Computed values

With DFT (LDA), we obtain for wurtzite GaN alloyed with Mg and Sn at 12.5% and 12.5% of the cation sites, respectively (stress-free, one quasi-random Ga36Mg6Sn6N48 cell) (remark: not checked against measurements) a unit-cell parameter a of 3.217 Å and a c of 5.209 Å.
With hybrid DFT (HSE06), we obtain for magnesium-doped Hf0.75Zr0.25O2 in the polar Pca2_1 phase, Mg on 3.12% of cation sites with compensating V_O on 1.56% of O sites (stress-free, one quasi-random Hf23Zr8MgO63 cell) (remark: not checked against measurements) a unit-cell parameter a of 5.243 Å, a cell parameter b of 5.038 Å and a c of 5.077 Å.
With DFT (PBEsol), we obtain for a (110) superlattice composed of the perovskites CaTiO3 and CaHfO3 (1 and 1 cation planes in turn, stress-free, space group P21/c, pseudocubic axes a ≤ b) (remark: not checked against measurements) a cell parameter a of 3.879 Å, a unit-cell edge length b of 3.882 Å, a lattice constant c of 3.954 Å, a V/Z of 59.53 Å3, a mean angle subtended at a shared anion by adjacent octahedral cations of 148.5 degrees and a maximum angular distortion of the unit cell from 90° of 1.6 degrees.
Calculations on polar orthorhombic (Pca21) Hf0.5Zr0.5O2 with C on 3.12% of the anion sites and compensating vacancies on 3.12% of the O sites (stress-free, one quasi-random Hf16Zr16C2O60 cell) with r2SCAN+rVV10 (remark: not checked against measurements) yield a unit-cell parameter a of 5.224 Å, a cell parameter b of 5.066 Å and a c of 5.086 Å.
Calculations on intermetallic PtAl2 [#225] (fluorite-type structure, under a constant hydrostatic tension of 2 GPa) with DFT (r2SCAN) yield an a-axis lattice constant of 5.928 Å. When PtAl2 (fluorite, Fm-3m) at ambient pressure is measured, a = 5.91 Å (298 K).
With DFT (r2SCAN), we obtain for La5Cu4As4O4Cl2 [#139] an a-axis lattice constant of 4.108 Å and a lattice constant c of 41.941 Å.
With DFT (LDA), we obtain for (Mg, Si) co-doped layered hexagonal AlN with 8.33% Mg and 8.33% Si on the cation sites, layers held flat (clamped to the wurtzite phase's (0001) plane at -1% biaxial strain, one quasi-random Al40Mg4Si4N48 cell) (remark: not checked against measurements) a unit-cell parameter a of 3.063 Å and a c of 4.415 Å.
Calculations on (Mg, Hf) co-doped layered hexagonal GaN with 8.33% Mg and 8.33% Hf on the cation sites, layers held flat (clamped to the wurtzite phase's (0001) plane at -2% biaxial strain, one quasi-random Ga40Mg4Hf4N48 cell) with DFT (PBEsol) (remark: not checked against measurements) yield a unit-cell parameter a of 3.169 Å and a c of 5.223 Å.
With DFT (PBEsol), we obtain for zinc blende GaN with Mg on 8.33% of the cation sites and Ta on 4.17% of the cation sites (stress-free, one quasi-random Ga42Mg4Ta2N48 cell) (remark: not checked against measurements) a unit-cell parameter a of 4.531 Å.
With DFT (PBEsol), we obtain for rock-salt AlN co-doped with 12.5 at.% Ga and 12.5 at.% Gd (cation basis) (stress-free, one quasi-random Al36Ga6Gd6N48 cell) (remark: not checked against measurements) a unit-cell parameter a of 4.228 Å.
With r2SCAN+rVV10, we obtain for zinc blende GaN with Zn on 16.7% of the cation sites and Ge on 16.7% of the cation sites (stress-free, one quasi-random Ga32Zn8Ge8N48 cell) (remark: not checked against measurements) a unit-cell parameter a of 4.493 Å.
Calculations on the 8-formula-unit perovskite BaZrO3 cell containing 1 La and 1 Na in place of Ba atoms (lowest arrangement found, stress-free, space group P-4m2, pseudocubic axes a ≤ b ≤ c) with DFT (LDA) (remark: not checked against measurements) yield a cell parameter a of 4.103 Å, a unit-cell edge length b of 4.103 Å, a lattice constant c of 4.139 Å, a V/Z of 69.69 Å3 and a mean angle subtended at a shared anion by adjacent octahedral cations of 163.3 degrees.
Calculations on SrZrO3 perovskite with 1 Zn on Zr sites and 1 oxygen vacancy per 8 f.u. (lowest arrangement found, stress-free, space group P1, pseudocubic axes a ≤ b ≤ c) with DFT (LDA) (remark: not checked against measurements) yield a cell parameter a of 4.039 Å, a unit-cell edge length b of 4.041 Å, a lattice constant c of 4.047 Å, a V/Z of 66.03 Å3, a mean angle subtended at a shared anion by adjacent octahedral cations of 154.8 degrees and a maximum angular distortion of the unit cell from 90° of 0.4 degrees.
Calculations on a rock-salt SrO supercell with 1 of its 16 Sr atoms replaced by Be (stress-free, space group R3m, pseudocubic axes a ≤ b ≤ c) with DFT (PBEsol) (remark: not checked against measurements) yield a cell parameter a of 5.100 Å, a unit-cell edge length b of 5.100 Å, a lattice constant c of 5.100 Å, a V/Z of 33.16 Å3 and a maximum angular distortion of the unit cell from 90° of 0.8 degrees.
Calculations on layered hexagonal (held flat) Al0.67Sc0.33N with C on 2.08% of the anion sites and O on 2.08% of the anion sites (stress-free, one quasi-random Al32Sc16CN46O cell) with DFT (r2SCAN) (remark: not checked against measurements) yield a unit-cell parameter a of 3.430 Å and a c of 4.311 Å.
With DFT (LDA), we obtain for the 8-formula-unit KTaO3 perovskite supercell with 6 Nb substituted for Ta (one quasi-random cell, stress-free, space group Cm, pseudocubic axes a ≤ b ≤ c) (remark: not checked against measurements; one mode may be slightly unstable) a cell parameter a of 3.959 Å, a unit-cell edge length b of 3.959 Å, a lattice constant c of 3.967 Å, a V/Z of 62.17 Å3 and a mean angle subtended at a shared anion by adjacent octahedral cations of 174.9 degrees.
With DFT (PBEsol), we obtain for GaN with 8.33% cation-site In doping in the layered-hexagonal (h-BN-type) phase, layers held planar (clamped to the wurtzite phase's (0001) plane at +3% biaxial strain, one quasi-random Ga44In4N48 cell) (remark: not checked against measurements) a unit-cell parameter a of 3.308 Å and a c of 4.837 Å.
With r2SCAN+rVV10, we obtain for rutile-type TiO2 with 1 B on the Ti sublattice and 1 F on the O sublattice per 16-formula-unit cell (lowest arrangement found, stress-free, space group P1, the ideal rutile cell's axes a ≤ b) (remark: not checked against measurements; the rutile cell can't hold a distortion that may lower it) a cell parameter a of 4.578 Å, a unit-cell edge length b of 4.618 Å, a lattice constant c of 2.935 Å, a V/Z of 31.03 Å3 and a maximum angular distortion of the unit cell from 90° of 0.3 degrees.
With DFT (PBEsol), we obtain for rock salt ZnO with S on 2.08% of the anion sites (stress-free, Zn48O47S cell) (remark: not checked against measurements) a unit-cell parameter a of 4.283 Å.
With DFT (LDA), we obtain for TiO2:Sb (rutile, 4 Sb_Ti and 1 V_Ti in 12 formula units) (lowest arrangement found, stress-free, space group Pmm2, the ideal rutile cell's axes a ≤ b) (remark: not checked against measurements; the rutile cell can't hold a distortion that may lower it) a cell parameter a of 4.594 Å, a unit-cell edge length b of 4.594 Å, a lattice constant c of 2.997 Å, a V/Z of 31.63 Å3 and a maximum angular distortion of the unit cell from 90° of 0.2 degrees.
With hybrid DFT (HSE06), we obtain for polar orthorhombic (Pca21) HfO2 with La on 6.25% of the cation sites and V on 6.25% of the cation sites (stress-free, one quasi-random Hf28La2V2O64 cell) (remark: not checked against measurements) a unit-cell parameter a of 5.319 Å, a cell parameter b of 5.061 Å and a c of 5.100 Å.
Calculations on ZnO [P63mc] (wurtzite structure, under a constant hydrostatic pressure of 4 GPa) with DFT (PBEsol) yield an a-axis lattice constant of 3.203 Å and a lattice constant c of 5.171 Å.
With DFT (PBEsol), we obtain for perovskite CaTiO3 with 4 K at Ca sites and 4 Ta at Ti sites among 8 formula units (one quasi-random cell, stress-free, space group P1, pseudocubic axes a ≤ b ≤ c) (remark: not checked against measurements; its symmetry isn't settled) a cell parameter a of 3.903 Å, a unit-cell edge length b of 3.912 Å, a lattice constant c of 3.915 Å and a V/Z of 59.77 Å3.
Calculations on (Li, P) co-doped layered hexagonal GaN with 4.17% Li and 4.17% P on the cation sites, layers held flat (stress-free, one quasi-random Ga44Li2P2N48 cell) with r2SCAN+rVV10 (remark: not checked against measurements) yield a unit-cell parameter a of 3.275 Å and a c of 4.760 Å.
With r2SCAN+rVV10, we obtain for zinc blende ZnO with Li on 16.7% of the cation sites and In on 16.7% of the cation sites (stress-free, one quasi-random Zn32Li8In8O48 cell) (remark: not checked against measurements) a unit-cell parameter a of 4.581 Å.
Calculations on Si-substituted ZnO in the zinc blende structure, 4.17% of cation sites, charge-balanced by empty cation sites (4.17% of cation sites) (stress-free, one quasi-random Zn44Si2O48 cell) with DFT (PBEsol) (remark: not checked against measurements) yield a unit-cell parameter a of 4.534 Å.
Calculations on Pb-doped Sr5Ti4O13 (Ruddlesden-Popper phase, 1 Sr replaced per 2 formula units) (stress-free, space group P1, the ideal Ruddlesden-Popper cell's axes a ≤ b) with DFT (LDA) (remark: not checked against measurements) yield a cell parameter a of 3.848 Å, a unit-cell edge length b of 3.856 Å, a lattice constant c of 35.589 Å, a V/Z of 263.99 Å3, a mean angle subtended at a shared anion by adjacent octahedral cations of 172.9 degrees and a maximum angular distortion of the unit cell from 90° of 0.4 degrees.
With DFT (r2SCAN), we obtain for the layered hexagonal polymorph of AlN (kept unbuckled) with yttrium on 8.33% of all metal sites (those of one basal plane filled before the adjacent plane is started) (stress-free, Al44Y4N48 cell) (remark: not checked against measurements) a unit-cell parameter a of 3.362 Å and a c of 4.235 Å.
Calculations on zinc blende Zn0.67Mg0.33O with uncompensated vacancies on 4.17% of the O sites (stress-free, one quasi-random Zn32Mg16O46 cell) with DFT (r2SCAN) (remark: not checked against measurements) yield a unit-cell parameter a of 4.526 Å.
With DFT (PBEsol), we obtain for GaN with 16.7% cation-site In doping in the layered-hexagonal (h-BN-type) phase, layers held planar (clamped to the wurtzite phase's (0001) plane at +2% biaxial strain, one quasi-random Ga40In8N48 cell) (remark: not checked against measurements) a unit-cell parameter a of 3.306 Å and a c of 4.974 Å.
With DFT (LDA), we obtain for perovskite (CaTiO3)_8 containing 2 Ca-site Ba and 2 Ti-site Zr (one quasi-random cell, stress-free, space group Cc, pseudocubic axes a ≤ b ≤ c) (remark: not checked against measurements) a cell parameter a of 3.861 Å, a unit-cell edge length b of 3.861 Å, a lattice constant c of 3.913 Å and a V/Z of 58.32 Å3.
With DFT (PBEsol), we obtain for layered hexagonal (held flat) Zn0.67Mg0.33O with La on 4.17% of the cation sites and compensating vacancies on 2.08% of the cation sites (stress-free, one quasi-random Zn29Mg16La2O48 cell) (remark: not checked against measurements) a unit-cell parameter a of 3.475 Å and a c of 4.412 Å.